triclinic Zn9AlGa2 (P-1) was studied in HSE, where its energy of formation equals 0.03 eV/atom.

Hf2Ti4CN5 (P3m1) was studied in r²SCAN+rVV10 (remark: doubtful: it includes the strain energy of another functional's geometry), where its energy of formation equals -1.89 eV/atom.

tetragonal CaAgGa2Ge (I4mm) was studied in GGA-PBEsol, where its energy of formation equals -0.38 eV/atom.

monoclinic MoBiAs (C2/m) was studied in LDA, where its energy of formation equals 0.18 eV/atom.

hexagonal Ti2P (P-62m) was studied in HSE (remark: doubtful: it includes the strain energy of another functional's geometry), where its energy of formation equals -1.20 eV/atom.

Within revTPSS, LaPtSb (P3m1) (remark: doubtful: it includes the strain energy of another functional's geometry) is found to have an energy of formation of -1.15 eV/atom.

Within PET-OMat-S+D3(BJ) (machine-learned potential), monoclinic MgCu2GeTeSe3 (Cm) is found to have an energy of formation of -0.37 eV/atom.

Within LDA, cubic Sc2C (Fd-3m) (remark: doubtful: it includes the strain energy of another functional's geometry) is found to have an energy of formation of -0.48 eV/atom.

rhombohedral Ca2Rh3Mg (R-3m) was studied in HSE, where its energy of formation equals -0.47 eV/atom.

HfMo3S6Te2 (P3m1) was studied in HSE06+D3(BJ), where its energy of formation equals -0.95 eV/atom.

Within PET-OMAD-S (machine-learned potential), tetragonal LaZnGe (P4/nmm) is found to have an energy of formation of -0.52 eV/atom.

trigonal ZrHfAlC (P-3m1) was studied in MACE-MPA-0 (machine-learned potential), where its energy of formation equals -0.72 eV/atom.

Mg2HfZn6 (P6/mmm) was studied in LDA, where its energy of formation equals -0.15 eV/atom.

La3Zn2Ge (P4/mmm) was studied in optB88-vdW (remark: doubtful: it includes the strain energy of another functional's geometry), where its energy of formation equals -0.46 eV/atom.

Within r²SCAN+D3(BJ), CaLi2InS4 (I-42m) is found to have an energy of formation of -1.32 eV/atom.

Within r²SCAN, monoclinic PbSn4O9 (C2) is found to have an energy of formation of -1.60 eV/atom.

Within PET-OMAD-S (machine-learned potential), Ta2NbV2N5 (P3m1) is found to have an energy of formation of -1.33 eV/atom.

trigonal Mg2PbS3 (P-3m1) was studied in r²SCAN, where its energy of formation equals -1.29 eV/atom.

Within GGA-PBEsol, rhombohedral MnGe4SSe4 (R3m) (remark: not the ground state) is found to have an energy of formation of -0.25 eV/atom.

Within OFR2, tetragonal KGaO2 (I-42d) is found to have an energy of formation of -1.91 eV/atom.

CdSnZn2Te4 (I-4) was studied in PET-OMat-S (machine-learned potential), where its energy of formation equals -0.34 eV/atom.

Within r²SCAN+D3(BJ), monoclinic AgAuCl4 (C2/c) is found to have an energy of formation of -0.56 eV/atom.

Within r²SCAN, Ti2NbAl5 (Pmmm) is found to have an energy of formation of -0.45 eV/atom.

HfNi4Al3 (P4/mmm) was studied in MS-B86bl, where its energy of formation equals -0.63 eV/atom.